Computed values

When the Li_Zn defect (next to 1 Pd and 2 Zn) in Zn4Pd2Ba3 (space group No. 12) (1/12 substitution) is calculated with r²SCAN, the electronic DOS in a window of about ±0.4 eV centered on the Fermi energy is 0.604 states/eV per atom. When Zn2AgPd8 (space group No. 12) is calculated with r2SCAN+SOC, the electronic DOS in a window of about ±0.4 eV centered on the Fermi energy is 0.733 states/eV per atom. We ran HSE on the Vac_B^{×} defect in vanadium monoboride (space group No. 62) (periodic cell with 32 atoms) and found that its electronic DOS in a window of about ±0.4 eV centered on the Fermi energy is 0.283 states/eV per atom. When Hf5Se7Te3 (space group No. 156) is calculated with HSE06+D3(BJ), the electronic DOS in a window of about ±0.4 eV centered on the Fermi energy is 0.154 states/eV per atom. When V2NbTa3C6 (space group No. 156) is calculated with r2SCAN+D3(BJ), the electronic DOS in a window of about ±0.4 eV centered on the Fermi energy is 0.384 states/eV per atom. When the V_Zr^{×} defect in AlZrSr2O6 (space group No. 225) (periodic cell with 40 atoms) is calculated with GGA-PBEsol, the electronic DOS in a window of about ±0.4 eV centered on the Fermi energy is 0.818 states/eV per atom. When In3Pd4CaSr2 (space group No. 115) is calculated with HSE, the electronic DOS in a window of about ±0.4 eV centered on the Fermi energy is 0.453 states/eV per atom. When CrSb3S8 (space group R-3m) is calculated with HSE, the electronic DOS in a window of about ±0.4 eV centered on the Fermi energy is 0.238 states/eV per atom, the spin polarisation near the Fermi level is -14.58 % and the largest local spin magnetic moment μ_spin is 2.779 μB. We ran SCAN on Pd2ZrSi2 (space group No. 139) and found that its electronic DOS in a window of about ±0.4 eV centered on the Fermi energy is 0.485 states/eV per atom. When a neutral O interstitial in Sc2Co3Ga (space group R-3m) (24-atom cell) is calculated with r²SCAN, the electronic DOS in a window of about ±0.4 eV centered on the Fermi energy is 0.736 states/eV per atom, the spin polarisation near the Fermi level is -33.23 %, the net spin magnetic moment per cell is 11.82 μB and the largest local spin magnetic moment μ_spin is 1.554 μB. We ran r2SCAN+rVV10 on Pd6BaGe4 (space group No. 187) and found that its electronic DOS in a window of about ±0.4 eV centered on the Fermi energy is 0.410 states/eV per atom. When Al4Pt2TaTi (space group No. 25) is calculated with r²SCAN, the electronic DOS in a window of about ±0.4 eV centered on the Fermi energy is 0.625 states/eV per atom. We ran r²SCAN on the V_As^{×} defect in Co5CrAs (space group No. 123) (periodic cell with 28 atoms) and found that its electronic DOS in a window of about ±0.4 eV centered on the Fermi energy is 1.050 states/eV per atom, its spin polarisation near the Fermi level is -14.45 %, its net spin magnetic moment per cell is 30.39 μB and its largest local spin magnetic moment μ_spin is 1.710 μB. When PdZn3Pu2 (space group No. 166) is calculated with LDA (remark: not the ground state), the electronic DOS in a window of about ±0.4 eV centered on the Fermi energy is 1.999 states/eV per atom, the spin polarisation near the Fermi level is 64.99 % and the largest local spin magnetic moment μ_spin is 4.925 μB. We ran r²SCAN on the Zn_Ni defect in C15 Ni2Sc (6.25% Zn-doped) and found that its electronic DOS in a window of about ±0.4 eV centered on the Fermi energy is 0.724 states/eV per atom. When Zr substituting for Ta (site 1 of 2) in TaIr3 (space group R-3m) (1 in 12) is calculated with v2-sregTM, the electronic DOS in a window of about ±0.4 eV centered on the Fermi energy is 0.418 states/eV per atom. We ran HSE on Sn3Pt12Sc (space group No. 123) and found that its electronic DOS in a window of about ±0.4 eV centered on the Fermi energy is 0.346 states/eV per atom. When the Te_Ti^{×} defect in TiZrSe3Te (space group No. 156) (periodic cell with 54 atoms) is calculated with vdW-DF2, the electronic DOS in a window of about ±0.4 eV centered on the Fermi energy is 0.304 states/eV per atom. We ran AM05 on the W_Ti defect (site 4 of 5) in VTi5C2N4 (space group No. 8) (1/15 substitution) and found that its electronic DOS in a window of about ±0.4 eV centered on the Fermi energy is 0.410 states/eV per atom. We ran SOGGA on the W_Ni defect in B2 nickel monoaluminide (space group No. 221) (1/16 substitution) and found that its electronic DOS in a window of about ±0.4 eV centered on the Fermi energy is 0.485 states/eV per atom. We ran TPSS on the Ti_Zr defect (next to 12 Al, 3 Y and 1 Zr) in Al8Zr3Y (space group No. 156) (16.7% Ti-doped) and found that its electronic DOS in a window of about ±0.4 eV centered on the Fermi energy is 0.444 states/eV per atom. We ran r2SCAN+SOC on the V_Pt^{×} defect (8-fold site) in Pt3ZrCa2Ge4 (space group No. 115) (periodic cell with 30 atoms) and found that its electronic DOS in a window of about ±0.4 eV centered on the Fermi energy is 0.444 states/eV per atom. We ran BLYP on the W_Sc defect in NbSc2Si2 (space group No. 127) (1/12 substitution) and found that its electronic DOS in a window of about ±0.4 eV centered on the Fermi energy is 0.771 states/eV per atom. We ran r²SCAN on the V_S^{×} defect (site 1 of 2) in Y8Ge3PS4 (space group No. 166) (periodic cell with 32 atoms) and found that its electronic DOS in a window of about ±0.4 eV centered on the Fermi energy is 0.248 states/eV per atom. When MnFe2 (space group No. 164) is calculated with GGA-PBEsol (remark: doubtful), the electronic DOS in a window of about ±0.4 eV centered on the Fermi energy is 1.255 states/eV per atom and the spin polarisation near the Fermi level is 38.44 %. We ran HSE on the B_i^{×} defect in Ag3Ca4Ge (space group No. 166) (periodic cell with 32 atoms) and found that its electronic DOS in a window of about ±0.4 eV centered on the Fermi energy is 0.379 states/eV per atom. We ran OFR2 on gamma-titanium aluminide and found that its electronic DOS in a window of about ±0.4 eV centered on the Fermi energy is 0.855 states/eV per atom. When a neutral Zn-on-Ga antisite (site 2 of 2) in Mg5ZnGa4 (space group P4/mmm) (40-atom cell) is calculated with GGA-PBEsol, the electronic DOS in a window of about ±0.4 eV centered on the Fermi energy is 0.360 states/eV per atom. When the Bi_Se defect (next to 3 Hf) in ZrHfSe2Te2 (space group No. 164) (1/16 substitution) is calculated with HSE06+D3(BJ), the electronic DOS in a window of about ±0.4 eV centered on the Fermi energy is 0.139 states/eV per atom. We ran r²SCAN on the P_Sb defect in a sheet of GeSbTe3 (1/8 substitution) and found that its electronic DOS in a window of about ±0.4 eV centered on the Fermi energy is 0.462 states/eV per atom. We ran TM on rutile vanadium dioxide (space group No. 136) and found that its electronic DOS in a window of about ±0.4 eV centered on the Fermi energy is 0.478 states/eV per atom, its spin polarisation near the Fermi level is 92.86 % and its largest local spin magnetic moment μ_spin is 1.051 μB. We ran SCAN+rVV10 on Ni3AgCu2Sn2 (space group P-4m2) and found that its electronic DOS in a window of about ±0.4 eV centered on the Fermi energy is 0.504 states/eV per atom.